DFT results

compound & system & method & remark & result \\
\hline
AlN(10-10), with one NH2 on each top Al and one H on each top N & reaction N-H* + TiCl4 → N-TiCl3* + HCl (first ligand exchange), 0.93 nm² cell & r2SCAN+rVV10 & - & zero-point correction to the adsorption energy before reaction 0.04 eV \\
hydroxylated rutile SnO2(110), with 4.7 terminal OH and 4.7 bridging OH per nm² & reaction O-H* + GaEt3 → O-GaEt2* + C2H6 (first ligand exchange), 1.29 nm² cell & r2SCAN+rVV10 & sensitive to the slab's thickness & zero-point correction to the adsorption energy before reaction 0.01 eV \\
amorphous HfO2 with 6.7 F per nm² & etch step *HfF4 + HF(g) → *HfF4-F + H (on 1 O) (HF splitting its H-F bond), at a site where one Hf atom starts bonded to O at 1.96, O at 2.03, O at 2.03, F at 2.16, F at 2.18, F at 2.25, F at 2.43 Å, 1.19 nm² cell & r2SCAN+rVV10 & one patch of a glass that a learned potential made; one site of one small amorphous model; the surface is metastable, as it has a lower form & zero-point correction to the adsorption energy before reaction 0.07 eV \\
(2×1) Si(100) with F on every dimer atom, one each & etch step (*Si)2(*SiF)Si• + PF5(g) → (*Si)2(*SiF)SiF + PF4(g) (the dangling bond taking F from PF5), lateral cell area of 1.18 nm² & r2SCAN+rVV10 & the path was followed in a higher electronic state & zero-point correction to the adsorption energy before reaction 0.02 eV \\
4H-SiC(11-20) that is otherwise covered with H & reaction H(g) + CH3* → CH2* + H2(g) (abstraction by a radical) at a surface Si atom, co-adsorbed H on an adjacent C, slab supercell with 1.07 nm² surface area per side & r2SCAN+rVV10 & - & zero-point correction to the adsorption energy before reaction 0.00 eV; zero-point correction to the reaction energy (from the separated reactants to the separated products) -0.09 eV \\
Si0.5Ge0.5(100)-(2×1), with one H on each dimer atom & etch step (*Ge)(*GeH)(*Si)SiH + HCl(g) → (*Ge)(*GeH)SiHCl + *SiH (HCl breaking the Si-Si back bond), at the Si that starts bonded to H at 1.49, Si at 2.36, Ge at 2.40 and Ge at 2.45 Å, whose 2.36 Å bond breaks, 1.22 nm² cell & r2SCAN+rVV10 & one random arrangement of the alloy & zero-point correction to the adsorption energy before reaction 0.03 eV; zero-point correction to the reaction energy (from the separated reactants to the product) 0.07 eV \\
α-Al2O3(0001) with no adsorbates & reaction AlCl3 → AlCl2* + Cl* (dissociative adsorption), 1.37 nm² slab cell & r2SCAN+rVV10 & - & zero-point correction to the adsorption energy before reaction 0.04 eV \\
(2×1) Ge(100) with one bromine atom chemisorbed on each atom of the surface dimers & etch step (*Ge)2GeBr2 + HBr(g) → (*Ge)GeBr3 + *GeH (HBr breaking the Ge-Ge back bond; once the site has reacted with 1 Br2), periodic slab with a lateral area of 1.28 nm² & r2SCAN+rVV10 & includes the strain of a crowded layer; one ligand starts as a bridge to another atom & zero-point correction to the adsorption energy before reaction 0.02 eV \\